DFT results

When Al6PAs2Sb3 (P3m1) (+1.5% biaxial strain in the (0001) plane) is calculated with DFT-r2SCAN, the lowest zone-centre optic mode frequency (negative when imaginary) is 37.70 cm-1, the lattice thermal conductivity (κxx + κyy + κzz)/3 at 300 K is 26.37 W/mK, the in-plane (⊥ c) lattice thermal conductivity at 300 K is 32.21 W/mK and the κl,avg (300 K, no isotope scattering) is 26.78 W/mK.

When InGa3Te2S2 (#156) is calculated with optPBE-vdW, the lowest zone-centre optic mode frequency (negative when imaginary) is 18.94 cm-1.